r2SCAN+rVV10 predicts that MoO2Cl2 adsorbed on a full inhibitor layer of ethanol (bound by EtOH → C2H5O* + ½ H2; 6.7 per nm²), less one molecule per cell, on clean (100)-oriented TiN surface (1.78 nm² periodic slab model) (remark: not checked against measurements) has an adsorption energy for molecular (undissociated) adsorption, negative if favourable of -4.07 eV.

r2SCAN+rVV10 predicts that H2O adsorbed on a full inhibitor layer of hexamethyldisilazane (bound by SiMe3(NHSiMe3) → Si2C6H18N* + ½ H2; 1.9 per nm²) on Ru (0001), bare (1.57 nm² periodic slab model) (remark: this method missed its lab check on layers' densities and losses) has an adsorption energy for molecular (undissociated) adsorption, negative if favourable of -0.56 eV.

HSE06-D3(BJ)//r2SCAN+rVV10 predicts that Mo(CO)6 adsorbed on a full inhibitor layer of aniline (bound by aniline + OH* → C6H6N* + H2O; 4.5 per nm²) on amorphous Al2O3 with 7.2 OH per nm² (1.11 nm² cell) (remark: not checked against measurements; one patch of a glass that a learned potential made; the slab has a lower form) has an adsorption energy for molecular (undissociated) adsorption, negative if favourable of -0.40 eV.

rev-vdW-DF2//r2SCAN+rVV10 predicts that (cyclopentadienyl)tris(dimethylamido)hafnium adsorbed on a full inhibitor layer of butylamine (bound by BuNH2 → C4H11N*; 1.7 per nm²) on amorphous Si3N4, surface groups: 4.3 NH2/nm² + 4.3 NH/nm² (1.16 nm² periodic slab model) (remark: not checked against measurements; one patch of a glass that a learned potential made; the slab has a lower form) has an adsorption energy for molecular (undissociated) adsorption, negative if favourable of -0.94 eV.

r2SCAN+rVV10 predicts that tricarbonyl(1,3-cyclohexadiene)ruthenium adsorbed on a full inhibitor layer of acetic acid (bound by AcOH + OH* → C2H3O2* + H2O; 0.7 per nm²) on methylated a-SiO2 slab modeling SiOCH, bearing 2.8 Si-CH3 groups and 1.4 OH groups per nm² (1.45 nm² periodic slab model) (remark: not checked against measurements; one patch of a glass that a learned potential made; the slab may have a lower form) has an adsorption energy for molecular (undissociated) adsorption, negative if favourable of -0.59 eV.

r2SCAN+rVV10 gives tricarbonyl(trimethylenemethane)ruthenium adsorbed on a full inhibitor layer of 3-hexyne (bound by hexyne + H* → C6H11*; 2.5 per nm²), less one molecule per cell, on a-HfO2 with a surface OH coverage of 6.7 per nm² (1.19 nm² periodic slab model) (remark: not checked against measurements; one patch of a glass that a learned potential made) an adsorption energy for molecular (undissociated) adsorption, negative if favourable of -0.79 eV.

r2SCAN+rVV10 gives diethyl disulfide adsorbed on Mo (110), bare (1.12 nm² periodic slab model) an adsorption energy for molecular (undissociated) adsorption, negative if favourable of -2.41 eV.

optB88-vdW//r2SCAN+rVV10 gives 2,2,6,6-tetramethyl-3,5-heptanedione (enol) adsorbed on bare W(110) (1.48 nm² cell) (remark: not checked against measurements) an adsorption energy for molecular (undissociated) adsorption, negative if favourable of -2.64 eV.

rev-vdW-DF2//r2SCAN+rVV10 gives hexanethiol adsorbed on Cu (111), bare (0.88 nm² periodic slab model) (remark: this method missed its lab check on desorption; crowded by its periodic images) an adsorption energy for molecular (undissociated) adsorption, negative if favourable of -1.09 eV.